Calculated properties

rev-vdW-DF2 predicts that the reaction Ru(CH3C(CH2)CC(CH2)CH3)(EtCp)* → Ru(EtCp)* + CH3C(CH2)CC(CH2)CH3* on Ru(10-11) (remark: this method missed its lab check) has an energy barrier for the surface reaction from the adsorbed initial state of 0.28 eV.
optB88-vdW//rev-vdW-DF2 predicts that C–N bond cleavage in chemisorbed CN, leaving C and N adatoms on Mo(111) (remark: the same calculation in rev-vdW-DF2 missed its lab check) has an energy barrier for the surface reaction from the adsorbed initial state of 0.79 eV.